DFT results

a fit to the RPA's screening (on r²SCAN's bands) run on karrooite (MgTi2O5) (Cmcm) finished: inverse screening length = 1.37 Å⁻¹
a fit to the RPA's screening (on r²SCAN's bands) run on MgZn7Te8 (F-43m) finished: inverse screening length = 1.16 Å⁻¹
a fit to the RPA's screening (on r²SCAN's bands) run on Ra2Y2O5 (Pbam) finished: inverse screening length = 1.36 Å⁻¹
a fit to the RPA's screening (on r²SCAN's bands) run on HfSnO4 (Cmmm) finished: inverse screening length = 1.45 Å⁻¹
a fit to the RPA's screening (on r²SCAN's bands) run on olivine-type Cd2GeO4 (Pnma) finished: inverse screening length = 1.38 Å⁻¹
a fit to the RPA's screening (on r²SCAN's bands) run on ordered ZnTe0.5S0.5 (R3m) finished: inverse screening length = 1.23 Å⁻¹
a fit to the RPA's screening (on r²SCAN's bands) run on zinc-blende GaP (F-43m) finished: inverse screening length = 1.24 Å⁻¹
a fit to the RPA's screening (on r²SCAN's bands) run on GaSnO3 (P-31m) finished: inverse screening length = 1.29 Å⁻¹
a fit to the RPA's screening (on r²SCAN's bands) run on spinel ZnGa2O4 finished: inverse screening length = 1.48 Å⁻¹
a fit to the RPA's screening (on r²SCAN's bands) run on Li3AuO3 (P42/mnm) finished: inverse screening length = 1.32 Å⁻¹
a fit to the RPA's screening (on r²SCAN's bands) run on Bi2TiO5 (Cmc21) finished: inverse screening length = 1.31 Å⁻¹
a fit to the RPA's screening (on r²SCAN's bands) run on boron subarsenide (B6As) finished: inverse screening length = 1.43 Å⁻¹